Computed values

Formula	Symmetry	System	Method	Remark	Electron affinity [eV]
Cd4SnSe5	I4/mmm	(100) surface, 4.0 Å film	r²SCAN+rVV10	-	3.91
ordered Mg0.5Zn0.5S(110)	#122	7.8 Å film	BLYP	-	2.79
ordered MgSe0.5Te0.5(110)	#122	17.5 Å film	r²SCAN+D4	-	3.06
AgCl6Cs2Ga(110)	#225	10.8 Å film	r2SCAN meta-GGA	-	4.58
CaFAt	P4/nmm	sheet, 2 layers	rVV10	-	2.93
Bi2GeSe4	#160	two-dimensional (2D) nanosheet, 1 layer	TASK	doubtful	4.18
ordered Mg0.25Cd0.75Se0.75Te0.25(11-20)	#156	10.9 Å film	HISS	-	3.77
S4SnZr	#11	two-dimensional (2D) nanosheet, 1 layer	r²SCAN+rVV10	-	5.28
ordered GaAs0.6Sb0.4(100)	#119	8.3 Å film	r2SCAN meta-GGA	-	4.03
Mg2GeO4	Fddd	(001) surface, 13.5 Å film	r²SCAN+D3(BJ)-ATM	-	3.37
ordered Sn0.5Ge0.5Se0.5Te0.5(11-20)	#160	4.2 Å film	LAK	-	3.77
MgSe2(100)	#12	9.2 Å film	HSE06 hybrid DFT	-	5.20
LaN2OTa(010)	#57	8.4 Å film	HSE06 hybrid DFT	-	2.91
Cu2ZnSnSeTe3	Cm	(010) surface, 4.2 Å film	r2SCAN meta-GGA	-	4.46
Br3Cs(010)	#62	13.1 Å film	HSE06 hybrid DFT	-	3.43
PtS5SeSn2	#8	two-dimensional (2D) nanosheet, 1 layer	r²SCAN+D3(BJ)	doubtful	4.77
MgS(100)	#136	10.2 Å film	revTPSS	-	2.92
As2Cs2Ga2O	-	(110) slab, about 8 Å thick (on the ordered crystal's own axes)	HSE06 hybrid DFT	-	1.44
MgZn2S2Te	Imm2	(100) surface, 10.0 Å film	r2SCAN meta-GGA	-	3.27
Bi2Sb2Sc2Te9	#8	two-dimensional (2D) nanosheet, 1 layer	rVV10	-	4.38
F3Ir(11-20)	#167	12.4 Å film	HISS+SOC	-	5.19
LiAlSe2	Pna21	(010) surface, 4.1 Å film	r2SCAN meta-GGA	-	2.93
BeS2Zn	-	(010) slab, about 7 Å thick ({110} on the underlying cubic axes), with Se for the outermost S	HSE06 hybrid DFT	-	2.89
Cu2MgSe4Si(100)	#121	14.2 Å film	DFT (PBEsol)	-	4.80